First-principles data

- Ca2Mg(PO4)2·2H2O (P-1): r2SCAN shifted to the HSE06 gap real part of the refractive index at 589 nm with the electric field 15° off the a axis 1.63, 589 nm index of refraction with vibration direction nearly normal to (001) 1.64, real part of the refractive index at 589 nm with the electric field 31° off the b axis 1.66
- CsRbCaH4 (I4mm): r2SCAN shifted to the HSE06 gap n_⊥c (λ = 589 nm) 1.73, n_c(589 nm) 1.72
- Cs2CdFe3F12 (C2/m): r2SCAN+U shifted to the HSE06 gap 589 nm index of refraction with vibration direction nearly normal to (001) 1.56, real part of the refractive index at 589 nm with the electric field 7° off the b axis 1.57, real part of the refractive index at 589 nm with the electric field 6° off the a axis 1.62
- AgMnCl5 (Cc): r2SCAN+U+rVV10 shifted to the HSE06 gap real part of the refractive index at 589 nm with the electric field 23° off the a axis 2.29, RI at 589 nm (along b) 2.69, refractive index (589 nm, 43° from c) 3.07
- Ca3Co4O9 (P1): r2SCAN+U shifted to the HSE06 gap real part of the refractive index at 589 nm with the electric field 28° off the b axis 2.10, refractive index (589 nm, 33° from c) 2.11, real part of the refractive index at 589 nm with the electric field 13° off the a axis 2.19
- K2Co(C2O4)2·6H2O (P21/c): r2SCAN+U+rVV10 shifted to the HSE06 gap refractive index (589 nm, 42° from c) 1.50, RI at 589 nm (along b) 1.58, real part of the refractive index at 589 nm with the electric field 13° off the a axis 1.62
- Pu2NBr3 (C2/m): r2SCAN+rVV10 shifted to the HSE06 gap RI at 589 nm (along b) 2.02, refractive index at 589 nm nearly parallel to a* 2.21, refractive index (589 nm, 3° from c) 2.37
- Na2TlAcBr6 (R3): r2SCAN shifted to the HSE06 gap + spin-orbit coupling n_⊥c (λ = 589 nm) 1.89, n_c(589 nm) 1.86
- NaHgAlCl4 (P21/m): r2SCAN+rVV10 shifted to the HSE06 gap real part of the refractive index at 589 nm with the electric field 17° off the a axis 1.77, refractive index (589 nm, 28° from c) 1.78, RI at 589 nm (along b) 1.81
- SrMoO3(HAsO4)·H2O (C2/c): r2SCAN shifted to the HSE06 gap real part of the refractive index at 589 nm with the electric field 15° off the a axis 1.74, refractive index (589 nm, 11° from c) 1.91, RI at 589 nm (along b) 1.94
- ZnInGaTe2Se2 (P1): r2SCAN+rVV10 shifted to the HSE06 gap real part of the refractive index at 589 nm with the electric field 48° off the b axis 3.12, real part of the refractive index at 589 nm with the electric field 23° off the a axis 3.18, refractive index (589 nm, 25° from c) 3.30
- NaBiCoCl6 (P-31c): r2SCAN+U+rVV10 shifted to the HSE06 gap n_⊥c (λ = 589 nm) 1.99, n_c(589 nm) 1.91
- RbRhAs2O7 (P-1): r2SCAN shifted to the HSE06 gap refractive index (589 nm, 35° from c) 1.92, real part of the refractive index at 589 nm with the electric field 39° off the a axis 1.95, real part of the refractive index at 589 nm with the electric field 33° off the b axis 1.98
- Rb2SrCl4 (Pbam): r2SCAN+rVV10 shifted to the HSE06 gap index of refraction for a-polarized light (589 nm) 1.60, RI at 589 nm (along b) 1.59, n_c(589 nm) 1.60
- CsK2SbS4 (I-42m): r2SCAN+rVV10 shifted to the HSE06 gap n_⊥c (λ = 589 nm) 1.97, n_c(589 nm) 1.94
- KCuF5 (Immm): r2SCAN shifted to the HSE06 gap index of refraction for a-polarized light (589 nm) 3.90, RI at 589 nm (along b) 1.95, n_c(589 nm) 1.95
- Ba3In2O6 (I4/mmm): r2SCAN shifted to the HSE06 gap n_⊥c (λ = 589 nm) 2.09, n_c(589 nm) 2.04
- CmS2 (P21/c): r2SCAN shifted to the HSE06 gap index of refraction for a-polarized light (589 nm) 3.01, RI at 589 nm (along b) 3.36, n_c(589 nm) 3.79
- BaF3 (R-3m): r2SCAN shifted to the HSE06 gap n_⊥c (λ = 589 nm) 1.55, n_c(589 nm) 3.20
- Rb2PbI2F2 (I4/mmm): r2SCAN+rVV10 shifted to the HSE06 gap n_⊥c (λ = 589 nm) 1.84, n_c(589 nm) 2.22
- Ba2ZrS4 (Pnma): r2SCAN+rVV10 shifted to the HSE06 gap index of refraction for a-polarized light (589 nm) 2.45, RI at 589 nm (along b) 2.40, n_c(589 nm) 2.34
- LaGaOS2 (Pbcm): r2SCAN shifted to the HSE06 gap index of refraction for a-polarized light (589 nm) 2.64, RI at 589 nm (along b) 2.50, n_c(589 nm) 2.49
- TlMnGe2Cl8 (P-1): r2SCAN+U+rVV10 shifted to the HSE06 gap refractive index (589 nm, 57° from c) 1.83, refractive index (589 nm, 35° from c) 1.97, real part of the refractive index at 589 nm with the electric field 34° off the a axis 2.04
- CsInP (C2/m): r2SCAN+rVV10 shifted to the HSE06 gap 589 nm index of refraction with vibration direction nearly normal to (001) 3.06, RI at 589 nm (along b) 3.65, real part of the refractive index at 589 nm with the electric field 7° off the a axis 3.94